DFT results

Q: What does rev-vdW-DF2 give for MgGe2TiTe5 (P3m1) (sheared by +0.75% between the [1-100] and [0001] axes)?
A: The magnetic moment per atom is 0.03 μ_B/atom.

Task: estimate the PBE result for SrPbRu2O6 (I-42m) ((100) in-plane biaxial strain of +0.8%).
Answer: magnetic moment per atom 0.36 μ_B/atom

Q: What does PBE give for FeCoSb4 (P2/m)?
A: The magnetic moment per atom is 0.06 μ_B/atom.

Q: What does r2SCAN give for Ba2CoS2Br2 (I4/mmm) (FM ordering) (remark: doubtful)?
A: The magnetic moment per atom is 0.32 μ_B/atom.

Task: estimate the PBE result for La2FeTiO6 (P4/mmm).
Answer: magnetic moment per atom 0.33 μ_B/atom

Task: estimate the PBE result for Fe3Cu3Sb2 (P-4m2).
Answer: magnetic moment per atom 0.84 μ_B/atom

Q: What does PBEsol give for MnPd2 (Pnma) (+0.5% [001] uniaxial strain)?
A: The magnetic moment per atom is 0.00 μ_B/atom.

Experimentally, unstrained Co0.5Ni0.5 (alloy, fcc, Fm-3m) has a saturation moment per atom of 1.173 μB (298 K).
Q: What does LDA give for CoNi (P4/mmm) (+1.5% biaxial strain in the (001) plane, other dimensions held)?
A: The magnetic moment per atom is 1.10 μ_B/atom.

In the lab, FePd3 (Pm-3m) shows a saturation moment per atom of 1 μB (Cu3Au type, approximate value).
Q: What does r2SCAN give for L12 FePd3?
A: The magnetic moment per atom is 1.11 μ_B/atom.

Task: estimate the r2SCAN result for AuVOSe (Pmm2).
Answer: magnetic moment per atom 0.34 μ_B/atom

In experiments on FePt3 (disordered fcc, Fm-3m), the saturation moment per atom is 1 μB (disordered by cold working, low temperature).
Q: What does AM05 give for FePt3 (P4/mmm)?
A: The magnetic moment per atom is 0.00 μ_B/atom.

Task: estimate the LDA result for Fe2PtNi (Pmm2) ((010) in-plane biaxial strain of -0.5%).
Answer: magnetic moment per atom 1.50 μ_B/atom